Computed values

Formula & System & Functional & Result \\
\hline
gaseous CCl2 & name: dichloromethylene & ωB97X-D3(BJ) & distance between the central C atom and a coordinating Cl atom 1.705 angstrom; angle between two C–Cl bonds 109 deg \\
gaseous CCl2Br2⁻ & doublet, anion of: dibromodichloromethane & ωB97X-D3(BJ) & distance between the central C atom and a coordinating Cl atom 1.745 angstrom; smallest carbon–bromine internuclear separation (central atom to ligand) 1.918 angstrom; center-to-ligand d$_{max}$(C–Br) 2.658 angstrom; angle between two C–Br bonds 108 deg; smallest angle between C–Br and C–Cl bonds at the same C atom 107 deg; largest ∠Br–C–Cl 111 deg \\
gaseous CClI3⁺ & doublet, rearranged, cation of: chlorotriiodomethane & ωB97X-D3(BJ) & internuclear separation R(C–Cl) 1.717 angstrom; shortest d(C–I) 2.093 angstrom \\